Simulation summary

* BPt3 [Imma]: r²SCAN magnetic moment per atom 0.00 μ_B/atom
* 4H-SnS2 [P63mc]: HSE06+D3 magnetic moment per atom 0.00 μ_B/atom
* Ba2CuNS [I4mm]: r2SCAN+rVV10 magnetic moment per atom 0.00 μ_B/atom
* H2RhZr2 [I4/mmm]: r²SCAN magnetic moment per atom 0.00 μ_B/atom
* Ba2H3NO6 [P-62m]: GGA-PBE magnetic moment per atom 0.00 μ_B/atom
* CsK2Cu2Cl7 [Ccce]: r2SCAN+rVV10 magnetic moment per atom 0.00 μ_B/atom
* AlAu2Mn2 [I4/mmm]: r²SCAN magnetic moment per atom 0.00 μ_B/atom
* BaO6RaTh2 [Imm2]: HSE06 magnetic moment per atom 0.00 μ_B/atom